First-principles data

crystal  case  method  remark  result
the reaction CoO* → Co* + O* on Co(0001)  -  r2SCAN+rVV10//rev-vdW-DF2  the same calculation in rev-vdW-DF2 missed its lab check; the saddle has no imaginary mode on a rigid slab  activation barrier relative to the adsorbed reactant 0.19 eV
hydrogen-terminated Si(001)-2×1 surface with one germanium atom just beneath the reaction site  reaction PH3(g) + H* → PH2* + H2(g) (exchange with a surface group; the two bonds swap partners) at a surface Si atom, 2.36 nm² cell  transition-state theory on r2SCAN+rVV10  not checked against measurements  lg(r/s⁻¹) per free surface site, gas → TS, 1 Torr, 400 °C -11.3; lg(r/s⁻¹) per free surface site, gas → TS, 1 Torr, 600 °C -8.0; lg(r/s⁻¹) per free surface site, gas → TS, 1 Torr, 800 °C -5.8; lg(r/s⁻¹) per free surface site, gas → TS, 1 Torr, 1000 °C -4.3
free-standing h-BN monolayer with one B vacancy and one Ni adatom, at 6% biaxial tensile strain  -  r2SCAN+rVV10  this method missed its lab check  adsorption energy at the most stable site, relative to the isolated atom (positive = bound) 8.10 eV; energy of the Ni atom at its global minimum site, bulk Ni as reference -3.26 eV; ΔE at the most stable site, relative to an adatom on the defect-free sheet -6.98 eV
bare CoSi2(111), ending in a Si-Co-Si trilayer  surface Co atom (bonded to 7 Si, and to W of the adsorbate; 0.6 Å below the adsorbate-free surface's top heavy atom) beside reacted W(CO)6 (split into C5O5W (on Co and Si) and CO (on Co)), coverage 0.91 per nm²  r2SCAN+rVV10  other products may be lower  smallest bond length d(Co–Si) 2.21 Å; longest Co–Si bond length 2.34 Å; bond length between surface Co and adsorbate W 2.95 Å